Relaxed structures from a DFT study of interstitial Cu at the Sb core of the 90° Shockley partial in GaSb (F-43m)

They can include metastable forms and reference structures, such as a clean host or a free molecule. Learned potentials proposed many of the starting structures, and made any amorphous part.

The defect in the dipole's cell (CuGa288Sb288, charge -1), relaxed in r2SCAN:
577
Lattice="21.2393 -21.3152 0.0118 23.7565 21.3152 -0.032 0 0 17.3492" pbc="T T T"
Sb 22.125 -18.211 0.018
Ga 24.599 -17.316 0.014
Sb 24.488 -14.661 0.007
Sb 16.989 -14.629 0.011
Ga 19.494 -13.748 0.012
Sb 11.88 -11.11 0.017
Sb 19.447 -11.086 0.008
Ga 21.953 -10.211 0.003
Sb 21.972 -7.553 0.004
Ga 31.88 -6.762 -0.004
Ga 24.476 -6.671 -0.002
Ga 9.303 -6.628 0.016
Ga 16.977 -6.647 -0.002
Sb 31.901 -4.142 -0.008
Sb 9.21 -3.963 0.019
Sb 24.576 -4.013 -0.002
Sb 39.168 -4.032 0.017
Ga 27.088 -3.153 -0.003
Ga 4.149 -3.109 0.018
Ga 19.644 -3.108 -0.002
Sb 19.989 -0.46 -0.004
Sb 27.304 -0.489 -0.007
Sb 41.319 -0.45 0.006
Ga 1.246 0.448 0.039
Ga 38.799 0.464 0.007
Sb 30.449 3.043 0.016
Sb 22.847 3.106 -0.004
Sb 38.365 3.11 0.001
Sb 15.516 3.234 -0.004
Ga 25.374 4.009 0.004
Ga 40.865 4.025 -0.013
Ga 17.993 4.06 -0.002
Sb 33.118 6.512 0.019
Sb 18.065 6.692 -0.003
Sb 25.501 6.667 -0.003
Ga 28.027 7.543 -0.002
Ga 35.634 7.504 -0.004
Ga 20.548 7.573 -0.008
Sb 20.571 10.22 -0.006
Sb 28.064 10.206 -0.006
Ga 15.607 11.056 0.006
Ga 23.059 11.113 -0.011
Ga 30.588 11.078 0.006
Sb 15.574 13.691 0.032
Sb 23.019 13.768 -0.012
Sb 30.558 13.751 -0.007
Ga 18.029 14.63 -0.002
Ga 25.513 14.654 -0.013
Sb 25.409 17.311 -0.017
Ga 20.382 18.204 -0.005
Ga 34.371 -3.28 0.066
Sb 3.785 -0.452 0.101
Ga 8.601 0.426 0.078
Ga 33.14 3.776 0.053
Sb 34.292 -0.657 0.195
Ga 29.723 0.461 0.238
Ga 14.937 0.678 0.34
Ga 12.652 0.665 1.341
Sb 13.222 -3.865 2.002
Sb 11.878 3.156 2.022
Sb 30.63 -11.097 2.137
Ga 33.131 -10.277 2.15
Ga 13.17 -6.554 2.094
Ga 15.848 -3.049 2.14
Ga 7.036 4.053 2.121
Ga 14.288 4.149 2.129
Ga 9.421 7.592 2.092
Ga 24.122 18.195 2.149
Sb 18.394 -18.185 2.188
Ga 20.883 -17.295 2.187
Sb 20.758 -14.642 2.18
Sb 28.195 -14.624 2.151
Ga 23.249 -13.762 2.174
Ga 15.71 -13.744 2.185
Sb 15.675 -11.072 2.172
Sb 23.196 -11.109 2.17
Ga 10.626 -10.173 2.19
Ga 18.194 -10.187 2.181
Ga 25.683 -10.218 2.169
Sb 33.111 -7.655 2.152
Sb 25.695 -7.571 2.167
Sb 10.633 -7.474 2.178
Sb 18.214 -7.521 2.186
Ga 35.577 -6.759 2.218
Ga 20.739 -6.652 2.177
Ga 28.188 -6.709 2.155
Sb 28.259 -4.065 2.164
Sb 5.457 -3.976 2.196
Sb 20.851 -3.992 2.185
Ga 30.737 -3.203 2.164
Ga 23.375 -3.097 2.172
Ga 37.947 -3.134 2.198
Ga 7.963 -3.026 2.231
Sb 37.66 -0.476 2.218
Sb 16.399 -0.433 2.239
Sb 23.635 -0.441 2.186
Ga 18.888 0.448 2.199
Ga 26.15 0.479 2.177
Ga 42.541 0.48 2.152
Sb 34.546 2.989 2.233
Sb 4.601 3.097 2.172
Sb 19.144 3.103 2.168
Sb 26.626 3.112 2.166
Ga 21.64 4.005 2.17
Ga 29.204 3.995 2.183
Ga 37.05 3.983 2.179
Sb 21.762 6.661 2.162
Sb 29.295 6.659 2.168
Sb 36.955 6.651 2.164
Sb 14.354 6.758 2.16
Ga 31.862 7.467 2.185
Ga 16.846 7.57 2.166
Ga 24.261 7.564 2.164
Sb 16.852 10.202 2.171
Sb 24.303 10.223 2.16
Sb 31.878 10.171 2.167
Ga 19.326 11.101 2.16
Ga 26.81 11.113 2.161
Sb 19.285 13.748 2.158
Sb 26.787 13.776 2.159
Ga 21.76 14.646 2.157
Ga 29.298 14.672 2.163
Sb 21.65 17.298 2.151
Sb 23.797 20.855 2.159
Sb 35.531 -4.127 2.258
Sb 31.265 -0.624 2.296
Ga 5.091 0.454 2.255
Sb 7.681 -0.362 2.417
Ga 35.116 0.372 2.459
Sb 12.663 -0.382 3.87
Ga 12.074 -2.977 4.226
Ga 10.675 4.108 4.222
Sb 10.66 6.736 4.245
Sb 24.487 -14.659 4.344
Ga 26.964 -13.771 4.335
Sb 19.457 -11.089 4.344
Sb 26.908 -11.126 4.333
Ga 29.389 -10.255 4.314
Ga 14.395 -10.159 4.332
Ga 21.962 -10.211 4.341
Sb 21.985 -7.554 4.339
Sb 29.379 -7.626 4.324
Sb 14.406 -7.466 4.304
Ga 31.879 -6.844 4.327
Ga 24.486 -6.659 4.335
Sb 31.87 -4.24 4.311
Sb 24.594 -4.004 4.334
Sb 39.211 -4.043 4.337
Ga 27.1 -3.118 4.328
Sb 27.367 -0.464 4.306
Sb 41.405 -0.445 4.337
Ga 29.857 0.449 4.257
Ga 1.258 0.457 4.341
Ga 38.915 0.489 4.297
Sb 15.436 3.098 4.272
Sb 22.857 3.109 4.338
Sb 30.472 3.05 4.33
Sb 38.384 3.115 4.343
Sb 8.209 3.225 4.324
Ga 17.921 3.985 4.331
Ga 25.386 4.014 4.332
Ga 40.879 4.03 4.331
Sb 18.036 6.64 4.33
Sb 25.513 6.677 4.329
Ga 20.523 7.54 4.328
Ga 35.641 7.505 4.335
Ga 13.133 7.603 4.328
Ga 28.038 7.569 4.33
Sb 13.122 10.225 4.328
Sb 20.558 10.193 4.324
Sb 28.088 10.238 4.327
Ga 15.615 11.064 4.34
Ga 23.045 11.096 4.329
Ga 30.619 11.126 4.325
Sb 23.01 13.752 4.325
Sb 30.623 13.818 4.323
Ga 18.05 14.624 4.329
Ga 25.501 14.641 4.325
Sb 25.387 17.297 4.321
Ga 20.419 18.204 4.325
Sb 22.134 -18.205 4.357
Ga 24.609 -17.309 4.354
Sb 17.001 -14.629 4.35
Ga 19.505 -13.748 4.351
Sb 11.884 -11.11 4.355
Ga 16.951 -6.608 4.354
Ga 9.387 -6.506 4.356
Sb 17.033 -3.936 4.364
Sb 9.411 -3.795 4.359
Ga 34.287 -3.266 4.43
Ga 4.117 -3.122 4.352
Ga 19.604 -3.087 4.351
Sb 3.766 -0.461 4.356
Sb 19.941 -0.437 4.435
Ga 15.147 0.427 4.389
Ga 22.473 0.464 4.388
Ga 33.15 3.79 4.388
Sb 33.124 6.519 4.36
Sb 15.592 13.695 4.356
Sb 33.9 -0.656 4.665
Ga 8.792 0.659 4.691
Ga 11.073 0.65 5.696
Sb 31.207 -0.592 6.263
Ga 30.757 -3.185 6.44
Sb 37.74 -0.483 6.424
Sb 11.822 3.139 6.369
Ga 9.433 7.575 6.435
Sb 18.393 -18.196 6.536
Ga 20.881 -17.301 6.532
Sb 20.758 -14.644 6.523
Sb 28.194 -14.616 6.519
Ga 23.251 -13.762 6.518
Ga 15.707 -13.748 6.512
Sb 15.675 -11.076 6.496
Sb 23.198 -11.106 6.512
Sb 30.636 -11.105 6.479
Ga 33.123 -10.251 6.51
Ga 10.624 -10.173 6.52
Ga 18.195 -10.198 6.509
Ga 25.687 -10.213 6.499
Sb 25.702 -7.563 6.503
Sb 33.115 -7.628 6.513
Sb 10.63 -7.477 6.523
Sb 18.224 -7.536 6.503
Ga 35.594 -6.769 6.536
Ga 20.747 -6.659 6.506
Ga 28.196 -6.692 6.491
Ga 13.164 -6.556 6.494
Sb 5.43 -4.012 6.51
Sb 20.865 -4.001 6.502
Sb 28.272 -4.048 6.496
Sb 13.208 -3.865 6.483
Ga 7.923 -3.055 6.507
Ga 23.389 -3.101 6.503
Ga 37.972 -3.146 6.489
Sb 23.726 -0.452 6.513
Ga 26.235 0.474 6.491
Ga 42.594 0.473 6.503
Sb 4.6 3.11 6.514
Sb 19.119 3.094 6.507
Sb 26.63 3.115 6.493
Ga 14.307 4.004 6.457
Ga 21.629 3.995 6.501
Ga 29.198 3.989 6.48
Ga 37.048 3.969 6.521
Ga 7.045 4.064 6.521
Sb 36.955 6.642 6.502
Sb 14.334 6.652 6.473
Sb 21.754 6.656 6.499
Sb 29.291 6.656 6.492
Ga 16.817 7.534 6.494
Ga 31.842 7.501 6.497
Ga 24.259 7.55 6.497
Sb 16.842 10.176 6.502
Sb 24.299 10.21 6.496
Sb 31.87 10.193 6.495
Ga 19.323 11.073 6.492
Ga 26.805 11.098 6.496
Sb 19.295 13.72 6.485
Sb 26.774 13.758 6.493
Ga 21.765 14.642 6.496
Ga 29.283 14.643 6.486
Sb 21.665 17.297 6.493
Ga 24.137 18.202 6.498
Sb 23.87 20.87 6.513
Sb 35.56 -4.139 6.558
Ga 15.8 -3.006 6.557
Sb 7.34 -0.439 6.613
Ga 4.862 0.448 6.564
Ga 18.648 0.455 6.595
Sb 34.539 2.991 6.59
Sb 16.051 -0.346 6.743
Ga 35.227 0.379 6.724
Sb 11.069 -0.414 8.204
Ga 30.057 0.421 8.488
Ga 29.415 -10.206 8.646
Sb 14.44 -7.519 8.639
Sb 39.207 -4.09 8.639
Sb 31.953 -4.044 8.647
Ga 11.705 -3.007 8.553
Sb 27.483 -0.455 8.611
Ga 38.89 0.415 8.598
Sb 30.464 3.064 8.63
Ga 10.688 4.085 8.556
Sb 10.651 6.711 8.602
Ga 13.136 7.55 8.639
Sb 13.13 10.175 8.642
Ga 18.052 14.586 8.65
Sb 22.139 -18.208 8.702
Ga 24.609 -17.308 8.694
Sb 24.499 -14.652 8.685
Sb 16.979 -14.64 8.688
Ga 19.488 -13.751 8.69
Ga 26.963 -13.717 8.676
Sb 11.881 -11.105 8.692
Sb 19.445 -11.089 8.684
Sb 26.925 -11.076 8.67
Ga 14.403 -10.198 8.668
Ga 21.954 -10.207 8.679
Sb 29.427 -7.562 8.658
Sb 21.979 -7.548 8.68
Ga 24.485 -6.658 8.672
Ga 31.917 -6.693 8.666
Ga 9.3 -6.625 8.691
Ga 16.977 -6.647 8.675
Sb 9.208 -3.961 8.695
Sb 17.096 -3.986 8.669
Sb 24.599 -3.998 8.673
Ga 4.154 -3.114 8.7
Ga 19.645 -3.106 8.676
Ga 27.108 -3.097 8.656
Sb 20.002 -0.458 8.677
Sb 41.391 -0.464 8.654
Ga 1.282 0.453 8.747
Ga 22.519 0.46 8.667
Sb 8.272 3.103 8.659
Sb 22.857 3.107 8.669
Sb 38.361 3.053 8.68
Sb 15.516 3.233 8.67
Ga 33.077 3.879 8.684
Ga 25.389 4.004 8.664
Ga 40.853 4.016 8.673
Ga 17.991 4.063 8.672
Sb 33.104 6.578 8.668
Sb 18.064 6.696 8.667
Sb 25.505 6.664 8.667
Ga 28.031 7.538 8.667
Ga 35.63 7.512 8.661
Ga 20.548 7.575 8.668
Sb 20.571 10.221 8.668
Sb 28.065 10.203 8.667
Ga 15.612 11.048 8.67
Ga 23.061 11.109 8.666
Ga 30.587 11.077 8.669
Sb 15.585 13.68 8.689
Sb 23.023 13.763 8.666
Sb 30.557 13.751 8.663
Ga 25.517 14.651 8.667
Sb 25.414 17.306 8.666
Ga 20.406 18.186 8.657
Ga 34.459 -3.272 8.788
Sb 3.808 -0.454 8.794
Ga 8.598 0.425 8.757
Ga 14.934 0.677 9.017
Sb 34.985 -0.694 9.212
Ga 12.65 0.664 10.017
Sb 37.568 -0.651 10.62
Sb 13.221 -3.863 10.677
Sb 31.052 -0.488 10.739
Sb 11.878 3.155 10.697
Sb 28.195 -14.625 10.826
Ga 23.25 -13.757 10.848
Sb 15.651 -11.11 10.845
Sb 23.203 -11.101 10.843
Sb 30.627 -11.1 10.811
Ga 33.128 -10.294 10.814
Ga 25.692 -10.203 10.842
Sb 33.113 -7.673 10.808
Sb 25.713 -7.551 10.838
Ga 28.208 -6.67 10.825
Ga 13.169 -6.552 10.768
Sb 28.299 -4.014 10.822
Ga 38.001 -3.259 10.823
Ga 30.799 -3.152 10.829
Ga 23.382 -3.094 10.84
Ga 15.848 -3.046 10.815
Sb 23.71 -0.443 10.843
Ga 26.262 0.459 10.8
Ga 42.523 0.468 10.834
Sb 19.148 3.107 10.841
Sb 26.636 3.105 10.829
Ga 36.936 3.847 10.828
Ga 21.646 4.008 10.841
Ga 29.211 3.962 10.826
Ga 7.038 4.052 10.797
Ga 14.288 4.146 10.804
Sb 29.299 6.636 10.831
Sb 36.888 6.56 10.826
Sb 21.763 6.665 10.839
Sb 14.355 6.754 10.834
Ga 9.421 7.589 10.766
Ga 16.847 7.567 10.837
Ga 24.266 7.56 10.838
Sb 16.853 10.198 10.841
Sb 24.304 10.219 10.839
Sb 31.871 10.187 10.839
Ga 19.327 11.097 10.838
Ga 26.814 11.104 10.839
Sb 19.284 13.743 10.838
Sb 26.788 13.768 10.839
Ga 21.76 14.639 10.834
Ga 29.299 14.664 10.841
Sb 21.649 17.29 10.828
Ga 24.12 18.192 10.828
Sb 23.786 20.852 10.846
Sb 18.397 -18.195 10.861
Ga 20.886 -17.295 10.865
Sb 20.758 -14.643 10.854
Ga 15.658 -13.8 10.854
Ga 10.623 -10.169 10.862
Ga 18.174 -10.211 10.855
Sb 10.632 -7.471 10.852
Sb 18.207 -7.537 10.86
Ga 35.594 -6.844 10.901
Ga 20.734 -6.659 10.85
Sb 5.458 -3.984 10.877
Sb 20.855 -3.995 10.858
Ga 7.962 -3.028 10.91
Sb 16.402 -0.431 10.913
Ga 5.1 0.453 10.945
Ga 18.89 0.452 10.872
Sb 34.286 2.992 10.904
Sb 4.606 3.095 10.851
Ga 31.848 7.491 10.852
Sb 35.576 -4.227 10.952
Sb 7.686 -0.364 11.1
Ga 33.526 0.421 11.088
Sb 12.664 -0.382 12.545
Ga 12.074 -2.978 12.9
Sb 41.24 -0.463 12.939
Ga 38.665 0.441 12.917
Ga 29.904 0.456 12.918
Sb 15.437 3.1 12.947
Ga 10.675 4.104 12.897
Sb 10.659 6.731 12.919
Sb 22.137 -18.208 13.031
Ga 24.611 -17.309 13.028
Sb 16.973 -14.655 13.018
Sb 24.486 -14.66 13.017
Ga 19.485 -13.765 13.019
Ga 26.963 -13.771 13.008
Sb 11.882 -11.112 13.024
Sb 19.447 -11.103 13.016
Sb 26.906 -11.125 13.005
Ga 29.386 -10.253 12.987
Ga 14.392 -10.162 13.002
Ga 21.955 -10.218 13.012
Sb 21.985 -7.558 13.01
Sb 29.374 -7.622 12.994
Sb 14.405 -7.468 12.976
Ga 31.879 -6.868 12.977
Ga 24.487 -6.659 13.004
Ga 16.95 -6.61 13.026
Ga 9.387 -6.509 13.032
Sb 31.886 -4.259 12.957
Sb 39.199 -4.057 13.033
Sb 24.602 -4.001 13.001
Sb 17.034 -3.937 13.036
Sb 9.412 -3.798 13.035
Ga 4.112 -3.125 13.031
Ga 19.606 -3.086 13.02
Ga 27.109 -3.111 12.992
Sb 3.753 -0.465 13.038
Sb 27.407 -0.457 12.999
Ga 1.238 0.451 13.026
Ga 22.502 0.458 13.034
Sb 22.864 3.107 13.008
Sb 30.443 3.07 13.027
Sb 38.323 3.089 12.988
Sb 8.211 3.222 13
Ga 17.922 3.989 13.003
Ga 25.395 4.007 12.998
Ga 40.845 3.999 12.984
Sb 18.036 6.643 13.005
Sb 25.518 6.67 13.003
Ga 20.522 7.545 13.006
Ga 28.05 7.544 13.006
Ga 35.633 7.503 13.002
Ga 13.131 7.597 13
Sb 13.12 10.217 12.998
Sb 20.553 10.199 13.008
Sb 28.092 10.22 13.004
Ga 15.62 11.03 13.021
Ga 23.043 11.096 13.007
Ga 30.619 11.118 13.009
Sb 15.599 13.652 13.048
Sb 23.004 13.753 13.007
Sb 30.624 13.812 13.003
Ga 18.044 14.611 13.014
Ga 25.497 14.639 13.002
Sb 25.381 17.295 13.001
Ga 20.4 18.199 12.992
Ga 34.314 -3.337 13.093
Sb 19.96 -0.437 13.097
Ga 15.147 0.429 13.062
Ga 33.069 3.893 13.084
Sb 33.097 6.584 13.052
Ga 8.799 0.657 13.37
Sb 33.86 -0.741 13.456
Ga 11.078 0.651 14.374
Sb 31.306 -0.695 14.848
Sb 11.825 3.14 15.045
Sb 30.63 -11.112 15.15
Ga 30.777 -3.281 15.115
Ga 26.215 0.491 15.146
Ga 42.458 0.453 15.145
Ga 14.308 4.008 15.133
Ga 9.431 7.569 15.107
Sb 18.372 -18.201 15.191
Ga 20.869 -17.31 15.194
Sb 20.747 -14.652 15.191
Sb 28.191 -14.619 15.192
Ga 23.242 -13.769 15.187
Ga 15.708 -13.745 15.186
Sb 15.674 -11.075 15.167
Sb 23.193 -11.111 15.183
Ga 33.119 -10.259 15.177
Ga 10.624 -10.179 15.195
Ga 18.195 -10.199 15.182
Ga 25.682 -10.217 15.171
Sb 25.696 -7.566 15.174
Sb 33.101 -7.64 15.181
Sb 10.632 -7.481 15.196
Sb 18.223 -7.537 15.175
Ga 35.587 -6.803 15.213
Ga 20.746 -6.661 15.176
Ga 28.19 -6.695 15.167
Ga 13.164 -6.557 15.166
Sb 35.544 -4.181 15.245
Sb 5.431 -4.014 15.185
Sb 20.863 -4.003 15.171
Sb 28.266 -4.045 15.164
Sb 13.21 -3.866 15.156
Ga 37.939 -3.158 15.188
Ga 7.923 -3.056 15.182
Ga 23.388 -3.106 15.169
Ga 15.801 -3.006 15.228
Sb 23.717 -0.455 15.183
Sb 37.679 -0.495 15.163
Ga 4.863 0.447 15.235
Sb 34.53 3.027 15.215
Sb 4.601 3.108 15.187
Sb 19.119 3.094 15.178
Sb 26.616 3.123 15.184
Ga 21.631 3.992 15.171
Ga 29.185 3.972 15.192
Ga 37.039 3.989 15.186
Ga 7.045 4.062 15.195
Sb 29.293 6.643 15.187
Sb 14.333 6.656 15.151
Sb 21.755 6.654 15.172
Sb 36.954 6.656 15.171
Ga 16.819 7.53 15.175
Ga 24.26 7.547 15.17
Ga 31.841 7.499 15.217
Sb 16.842 10.17 15.191
Sb 24.299 10.208 15.171
Sb 31.869 10.191 15.189
Ga 19.316 11.086 15.177
Ga 26.807 11.092 15.168
Sb 19.278 13.738 15.184
Sb 26.774 13.753 15.166
Ga 29.282 14.64 15.163
Ga 21.751 14.652 15.173
Sb 21.64 17.31 15.174
Ga 24.117 18.206 15.17
Sb 23.781 20.866 15.165
Sb 7.341 -0.44 15.287
Ga 18.653 0.455 15.256
Sb 16.054 -0.346 15.412
Ga 35.222 0.443 15.359
Sb 11.071 -0.416 16.879
Ga 11.707 -3.009 17.227
Cu 31.899 -0.209 17.207
Ga 10.689 4.088 17.231
Ga 26.953 -13.733 17.348
Sb 26.908 -11.096 17.344
Ga 14.404 -10.198 17.341
Ga 29.397 -10.237 17.318
Sb 29.393 -7.603 17.332
Sb 14.439 -7.519 17.312
Sb 17.094 -3.986 17.341
Ga 22.498 0.46 17.332
Sb 8.273 3.104 17.333
Sb 10.65 6.714 17.277
Ga 13.134 7.559 17.315
Sb 13.124 10.185 17.32
